formula  symmetry  theory  electron effective mass m* [m_0]
PbMnC2O6  R-3m  optB88-vdW  0.73